First-principles data

[r2SCAN+rVV10] AgAlSnSe4 (silver aluminum tin selenide) (I-4): phonon cutoff frequency = 382 cm^-1, frequency of the highest longitudinal optical (LO) mode at the Γ point = 382 cm^-1, average phonon wavenumber = 157 cm^-1, Debye temperature from the first moment of the phonon density of states = 302 K, maximum phonon gap width Δω_max = 47 cm^-1, ZPVE = 29.3 meV/atom
[r2SCAN+rVV10] UO2F2 (uranyl fluoride) (R-3m): phonon cutoff frequency = 1054 cm^-1, frequency of the highest longitudinal optical (LO) mode at the Γ point = 1054 cm^-1